Computed values

Calculations on the (110) surface of Ni2ZnSi (Fm-3m) (no spin) with r2SCAN yield a surface energy of 1.4 J m-2.

Calculations on Hg2Zn2Se3S (C2) with r²SCAN+rVV10 yield a total magnetic moment per atom of 0.0 μB/atom.

Calculations on the (010) surface of LaBO3 (C2/c) with r2SCAN yield a surface energy of 0.7 J m-2.

With HSE06, we obtain for CuAlGeSiP4 (I-4) a calculated bandgap of 1.5 eV.

With r2SCAN, we obtain for TiNiRh2 (P4/mmm) a mass density of 9.87 g cm⁻³, an energy relative to competing phases of 3 meV per atom, a cohesive energy E_c of 5.67 eV per atom and a density of states at the Fermi energy of 0.79 per eV per atom.

With r²SCAN+rVV10, we obtain for a Th2GeC(10-11) slab (R-3m) a surface energy of 1.4 J m-2.

Calculations on SrHf3N4 (R-3m) with r2SCAN yield an incompressibility of 214 GPa.

Calculations on InMoO2 (P21/m) with r²SCAN+rVV10 yield a mass density of 7.23 g cm⁻³, an energy relative to competing phases of 95 meV per atom, a cohesive energy E_c of 5.11 eV per atom and a density of states at the Fermi energy of 0.31 per eV per atom.

With r2SCAN, we obtain for K2Pb2Si2O7 (P-3m1) a formation energy of -2.3 eV per atom.

With r²SCAN+rVV10, we obtain for the (01-11) surface of KSc2AsS2 (P-3m1) a surface energy of 0.8 J m-2.

Calculations on GdSnI8O23Cl (P1) with r²SCAN+rVV10 yield a mass density of 5.05 g cm⁻³, an energy relative to competing phases of 49 meV per atom and a cohesive energy E_c of 3.24 eV per atom.

With r2SCAN, we obtain for Ti3CoNi2Ga3 (P-6) a formation energy of -0.6 eV per atom.

Calculations on FeSb2Se4 (C2/m) with r²SCAN+rVV10 yield a total magnetic moment per atom of 0.0 μB/atom.

With r²SCAN+rVV10, we obtain for Pt2BiSb (Pmma) a total magnetic moment per atom of 0.0 μB/atom.

With r2SCAN, we obtain for ZrNiPd2 (R3m) a total magnetic moment per atom of 0.0 μB/atom.

Calculations on Zn2InTaO6 (R3) with DD-r²SCANH with spin-orbit coupling yield a bandgap difference (lowest direct − fundamental, DD-r2SCANH) of 0.07 eV.

With r2SCAN, we obtain for B8O (R3m) an atomic volume of 7 Å^3/atom.

With r2SCAN, we obtain for RbHf9N10 (P-3m1) a mass density of 12.25 g cm⁻³, a cohesive energy E_c of 7.08 eV per atom and a density of states at the Fermi energy of 0.16 per eV per atom.

With HSE06, we obtain for LaAc3O3(O2)3 (C2/m) (nonmagnetic calculation) a calculated direct gap E_g^dir of 5.13 eV and a mass density of 7.79 g cm⁻³.

With r²SCAN+rVV10, we obtain for NiPdTe (P21/m) a mass density of 9.87 g cm⁻³, a cohesive energy E_c of 4.14 eV per atom and a density of states at the Fermi energy of 0.691 per eV per atom.

Calculations on Hf4C3N (R-3m) with r2SCAN yield a modulus of rigidity of 201 GPa and a modulus of elasticity in tension of 476 GPa.

With r²SCAN+rVV10, we obtain for the (10-12) surface of Rh3SbTe2 (P63/mmc) a surface energy of 1.0 J m-2.

Calculations on NiV3O6 (R-3) with r2SCAN yield an atomic volume of 10 Å^3/atom.

Calculations on La5NiBi3 (P-62m) with r2SCAN yield a max. atomic moment of 0.23 Bohr magnetons, a magnetization of 0.00 T, a spin polarization ratio at the Fermi energy (absolute value) of 0.00 % and a magnetic energy difference ΔE = E_other − E_FM (lowest-energy other order) of -7 meV per magnetic atom.